Calculated properties

[r²SCAN] InGaZnO4 (amorphous), Zn atom (bonded to 5 O; to 6 O without the defect; 2.29 Å from the defect) at interstitial H (charge -1; as a hydroxyl; nearest metals Zn at 2.3 Å, Ga at 2.4 Å, Zn at 2.6 Å, Ga at 2.7 Å and Zn at 2.7 Å) (remark: such values missed their lab check; a learned potential made the glass; the structure isn't a minimum in HSE06; it may ionize in a larger cell; metals trap two of the electrons, and in HSE06 such forms are almost never as stable as charge +1; includes a lasting rearrangement of the glass; the sign means little, as η is near 1): C_Q(⁶⁷Zn) = -22.2 MHz, asymmetry ηQ of the quadrupole coupling tensor = 0.98
[HSE06 on r²SCAN geometries] amorphous In-Zn oxide (In:Zn = 1:3), Zn atom (bonded to 4 O at 1.94 to 2.02 Å), defect-free, quenched sample 2 (remark: such values missed their lab check; a learned potential made the glass): C_Q(⁶⁷Zn) = 14.1 MHz
[LAK on r²SCAN geometries] a-GaZnO (Ga:Zn = 1:5), Zn atom (with a share of the trapped electrons; neighbours O at 1.88 and 2.07 Å; nearest metal Zn at 2.54 Å; 4.51 Å from the defect) at interstitial H (charge -1; as a hydroxyl; nearest metals Zn at 2.4 Å, Zn at 2.4 Å, Zn at 2.6 Å, Zn at 2.6 Å and Zn at 3.3 Å) (remark: such values missed their lab check; a learned potential made the glass; it may ionize in a larger cell; metals trap two of the electrons, and in HSE06 such forms are almost never as stable as charge +1; includes a lasting rearrangement of the glass; the sign means little, as η is near 1): C_Q(⁶⁷Zn) = 39.6 MHz, asymmetry ηQ of the quadrupole coupling tensor = 0.88
[r²SCAN] amorphous In-Ga-Zn oxide (In:Ga:Zn = 1:2:1), Zn atom (bonded to 4 O; 3.91 Å from the defect) at interstitial H (charge -1; as H on metal; nearest metals In at 1.8 Å, In at 2.6 Å, In at 3.2 Å, In at 3.4 Å and Ga at 3.4 Å) (remark: such values missed their lab check; a learned potential made the glass; usually not the lowest form at this charge): C_Q(⁶⁷Zn) = -15.1 MHz, asymmetry ηQ of the quadrupole coupling tensor = 0.88
[r²SCAN with semicore states] amorphous In-Ga-Zn oxide (In:Ga:Zn = 1:3:2), Zn atom (bonded to 5 O at 1.97 to 2.21 Å), defect-free, quenched sample 7 (remark: such values missed their lab check; a learned potential made the glass): C_Q(⁶⁷Zn) = 25.6 MHz
[LAK on r²SCAN geometries] a-GaZnO (Ga:Zn = 1:2), Zn atom (bonded to 4 O at 1.92 to 2.11 Å), defect-free, quenched sample 1 (remark: such values missed their lab check; a learned potential made the glass): C_Q(⁶⁷Zn) = 20.9 MHz
[LAK on r²SCAN geometries] a-InGaZnO (In:Ga:Zn = 3:1:2), Zn atom (neighbours O at 1.95, 1.98, 1.99 and 2.48 Å; H at 1.77 Å; nearest metal Zn at 2.89 Å; 1.77 Å from the defect) at interstitial H (charge -1; as H on metal; nearest metals Zn at 1.8 Å, In at 1.9 Å, Zn at 2.5 Å, In at 2.7 Å and Ga at 3.3 Å) (remark: such values missed their lab check; a learned potential made the glass; usually not the lowest form at this charge; includes a lasting rearrangement of the glass): C_Q(⁶⁷Zn) = 17.1 MHz, asymmetry ηQ of the quadrupole coupling tensor = 0.77
[HSE06 on r²SCAN geometries] a-InZnO (In:Zn = 1:1), Zn atom (bonded to 4 O; 2.95 Å from the defect) at an O vacancy holding two H (charge 0; as two H on metals; the missing O was bonded to 3 In and 1 Zn; nearest metals Zn at 1.9 Å, In at 2.1 Å, In at 2.2 Å, In at 2.7 Å and Zn at 3.2 Å) (remark: such values missed their lab check; a learned potential made the glass): C_Q(⁶⁷Zn) = 11.0 MHz
[HSE06 on r²SCAN geometries] a-InGaZnO (In:Ga:Zn = 4:1:1), Zn atom (bonded to 4 O; 2.42 Å from the defect) at interstitial H (charge -1; as a hydroxyl; nearest metals In at 2.3 Å, Zn at 2.4 Å, In at 2.5 Å, Zn at 2.5 Å and In at 2.7 Å) (remark: such values missed their lab check; a learned potential made the glass; it may ionize in a larger cell; metals trap two of the electrons, and in HSE06 such forms are almost never as stable as charge +1): C_Q(⁶⁷Zn) = -21.7 MHz
[r²SCAN] a-InGaZnO (In:Ga:Zn = 2:1:2), Zn atom (bonded to 5 O at 1.96 to 2.49 Å), defect-free, quenched sample 4 (remark: such values missed their lab check; a learned potential made the glass): C_Q(⁶⁷Zn) = -19.7 MHz, asymmetry ηQ of the quadrupole coupling tensor = 0.47
[r²SCAN] a-InGaZnO (In:Ga:Zn = 1:1:2), Zn atom (bonded to 5 O at 1.94 to 2.17 Å), defect-free, quenched sample 1 (remark: such values missed their lab check; a learned potential made the glass; the sign means little, as η is near 1): C_Q(⁶⁷Zn) = -23.6 MHz, asymmetry ηQ of the quadrupole coupling tensor = 0.99
[HSE06 on r²SCAN geometries] a-InGaZnO (In:Ga:Zn = 4:2:3), Zn atom (bonded to 4 O at 1.96 to 2.03 Å), defect-free, quenched sample 5 (remark: such values missed their lab check; a learned potential made the glass): C_Q(⁶⁷Zn) = -13.3 MHz
[r²SCAN] a-InGaZnO (In:Ga:Zn = 1:1:4), Zn atom (bonded to 4 O; 2.87 Å from the defect) at interstitial H (charge -1; as H on metal; nearest metals Zn at 1.6 Å, Zn at 1.7 Å, Zn at 2.9 Å, Ga at 3.2 Å and In at 3.5 Å) (remark: such values missed their lab check; a learned potential made the glass; usually not the lowest form at this charge; includes a lasting rearrangement of the glass): C_Q(⁶⁷Zn) = -34.5 MHz, asymmetry ηQ of the quadrupole coupling tensor = 0.49
[LAK on r²SCAN geometries] amorphous In-Ga-Zn oxide (In:Ga:Zn = 2:3:1), Zn atom (bonded to 5 O; 3.48 Å from the defect) at interstitial H (charge +1; as a hydroxyl; nearest metals Ga at 2.4 Å, Ga at 2.5 Å, Ga at 2.8 Å, Ga at 2.8 Å and In at 3.2 Å) (remark: such values missed their lab check; a learned potential made the glass): C_Q(⁶⁷Zn) = 25.4 MHz
[r²SCAN with semicore states] amorphous In-Ga-Zn oxide (In:Ga:Zn = 5:1:6), Zn atom (bonded to 4 O at 1.89 to 2.07 Å), defect-free, quenched sample 2 (remark: such values missed their lab check; a learned potential made the glass): C_Q(⁶⁷Zn) = 34.8 MHz
[LAK on r²SCAN geometries] a-InGaZnO (In:Ga:Zn = 1:3:6), Zn atom (bonded to 4 O; to 5 O without the defect; 2.88 Å from the defect) at an O vacancy holding one H (charge -1; as H on metal; the missing O was bonded to 2 Ga and 2 Zn; nearest metals Ga at 1.8 Å, Ga at 2.2 Å, Zn at 2.4 Å, Zn at 2.6 Å and Zn at 2.9 Å) (remark: such values missed their lab check; a learned potential made the glass; metals trap two of the electrons, and in HSE06 such forms are almost never as stable as charge +1): C_Q(⁶⁷Zn) = 34.3 MHz